Task: estimate the RPBE ΔSCF on r2SCAN+rVV10 geometries result for a surface Ir atom (bonded to 9 Ir, and to C of the adsorbate; 1.2 Å below the adsorbate-free surface's top heavy atom) beside intact adsorbed pyrrole on O-covered Ir(111) (0.25 ML, fcc sites, 2×2) (0.98 nm⁻² coverage) (remark: its lab check passed, but had no case like this; a bond of the surface opens).
Answer: Ir 4f7/2 core-level binding energy relative to EF (calibrated against one experimental peak) 60.68 eV and Ir 4f7/2 binding energy shift relative to the substrate peak -0.13 eV